{"compound": "SrAg2Al3", "space_group": "P6/mmm", "method": "HISS", "computed energy band gap [eV]": 0.00}
{"compound": "La2Pd2PBiO2", "space_group": "P4mm", "method": "HSE12s", "computed energy band gap [eV]": 0.00}
{"compound": "YTe", "space_group": "P4/nmm", "expt.": "YTe (Fm-3m): band gap 0 eV (a metal, no gap)", "method": "hybrid DFT (HSE06)", "computed energy band gap [eV]": 0.00}
{"compound": "Cd2Hg2SeS2Te", "space_group": "Pm", "system": "+2% uniaxial strain along [010]", "method": "SG4", "computed energy band gap [eV]": 0.00}
{"compound": "ordered CaGe2As0.5P1.5", "space_group": "Pm", "system": "under +4.5% shear between [010] and [001]", "method": "r²SCAN+rVV10", "computed energy band gap [eV]": 0.00}
{"compound": "arsenopyrite-type FeAsTe", "system": "-2% strain applied along the [010] axis", "method": "HISS", "computed energy band gap [eV]": 1.81}
{"compound": "ordered Ga0.8Al0.2P", "space_group": "Imm2", "method": "M05-2X", "computed energy band gap [eV]": 4.06}
{"compound": "ZnHg2SSe2", "space_group": "Cmc21", "method": "DFT (PBEsol)", "computed energy band gap [eV]": 0.00}